PBEsol+D3(BJ) run on CuInSiTe4 (I-4) finished: orientationally averaged effective hole mass (harmonic average) = 0.200 m₀
DFT (PBEsol) run on Al5P3Sb2 (I-4m2) finished: orientationally averaged effective hole mass (harmonic average) = 0.260 m₀, G_VRH = 36.96 GPa, Hill Young's modulus E_H = 94.47 GPa, elastic constant C11 = 129.6 GPa, elastic constant C12 = 31.07 GPa
DFT (r2SCAN) run on Na2Ca2PAs (P4mm) (remark: doubtful) finished: orientationally averaged effective hole mass (harmonic average) = 2.874 m₀
DFT-LDA run on B3PAsSb (Cm) finished: orientationally averaged effective hole mass (harmonic average) = 0.255 m₀
HLE17 run on KTlS (P3m1) finished: orientationally averaged effective hole mass (harmonic average) = 1.560 m₀
rSCAN run on MgZn2Se3 (P63mc) finished: orientationally averaged effective hole mass (harmonic average) = 0.388 m₀
DFT (r2SCAN) run on Li2CdGeS2Te2 (Fmm2) (remark: doubtful) finished: orientationally averaged effective hole mass (harmonic average) = 0.654 m₀
LAK run on ScInAl2N4 (Cm) finished: orientationally averaged effective hole mass (harmonic average) = 0.673 m₀
DFT (PBEsol) run on MgCdZnO3 (P3m1) (remark: doubtful) finished: orientationally averaged effective hole mass (harmonic average) = 0.517 m₀
WC run on Ag2InBS4 (I-4) finished: orientationally averaged effective hole mass (harmonic average) = 0.708 m₀
OFR2 run on Na2LaBiTe2S2 (P2/m) (remark: doubtful) finished: orientationally averaged effective hole mass (harmonic average) = 0.527 m₀
DFT (r2SCAN) run on FrMgI3 (P6_3/mmc) finished: orientationally averaged effective hole mass (harmonic average) = 1.051 m₀
PBEsol+D3(BJ) run on CsLiCdS2 (P3m1) finished: orientationally averaged effective hole mass (harmonic average) = 0.649 m₀
DFT (r2SCAN) run on K2In2As2O (C2/m) (remark: doubtful) finished: orientationally averaged effective hole mass (harmonic average) = 0.620 m₀
DFT (r2SCAN) run on Mg2Zn2STe2Se (Pm) finished: orientationally averaged effective hole mass (harmonic average) = 0.365 m₀
DFT (PBEsol) run on AuGaS2 (R-3m) finished: orientationally averaged effective hole mass (harmonic average) = 0.534 m₀, G_VRH = 22.99 GPa, Hill Young's modulus E_H = 63.00 GPa, elastic constant C11 = 100.0 GPa, elastic constant C12 = 40.09 GPa